Within HSE06 hybrid DFT, Fe on Mg's site in MgO [Fm-3m] (charge -1, spin 3/2, about D2h symmetry, nucleus: Mg with 6 O at 2.00 to 2.11 Å, 4.22 Å from the atom with the most spin, mean of 4 alike) (remark: the isotropic part lacks core polarization) is found to have a ²⁵Mg HFC principal component A_ii (smallest in magnitude) of -0.64 MHz, an intermediate-magnitude principal value of the ²⁵Mg hyperfine tensor of -0.64 MHz and a ²⁵Mg principal hyperfine coupling constant of largest magnitude of -0.94 MHz.